Calculated properties

r2SCAN+rVV10 on r2SCAN geometries predicts that one impact of a neutral 50 eV Ar atom on α-cristobalite SiO₂(101) bearing 4.9 single silanols per nm² plus 2.5 added HF per nm² (vertical incidence, aimed 0.1 Å from the highest Si, line passing 0.65 Å from an F at z = +0.4 Å and 0.10 Å from an Si at z = −1.1 Å (z up from the top), slab 0 K) (remark: not checked against measurements; a longer run might end differently; an atom too slow to escape was removed all the same; one trajectory, not a mean) has a reaction energy for initial slab + free projectile → relaxed slab + outgoing species at rest of 5.08 eV.

RPBE on r2SCAN geometries predicts that one impact of a neutral 25 eV Kr atom on chlorine-terminated silicon (100) in the 2×1 reconstruction (one Cl at each end of every dimer) (perpendicular incidence, target point 0.1 Å from the highest Si, line 0.75 Å from Cl lying 1.9 Å above the top and 0.10 Å from Si lying at the top, substrate at 0 K) (remark: not checked against measurements; one trajectory, not a mean) has a reaction energy for initial slab + free projectile → relaxed slab + outgoing species at rest of 5.02 eV.

r²SCAN predicts that one impact of a neutral 25 eV Ar atom on F-covered W(110) (14.2 F nm⁻², added to the bare surface) (incident along the surface normal, aim point 0.1 Å from the topmost W, trajectory 1.27 Å from one F (1.6 Å above the top) and 1.48 Å from another F (1.6 Å above the top), T = 0 K) (remark: not checked against measurements; one trajectory, not a mean) has a reaction energy for initial slab + free projectile → relaxed slab + outgoing species at rest of 9.81 eV.

RPBE on r2SCAN geometries gives one impact of a neutral 50 eV Ar atom on molybdenum (110) with 0.5 monolayer of adsorbed oxygen in threefold hollow sites, forming a (2×1) superstructure (incident along the surface normal, aim point 0.1 Å from the topmost Mo, trajectory 1.77 Å from one O (1.1 Å above the top) and 1.78 Å from another O (1.1 Å above the top), T = 0 K) (remark: not checked against measurements; one trajectory, not a mean) a reaction energy for initial slab + free projectile → relaxed slab + outgoing species at rest of 0.81 eV.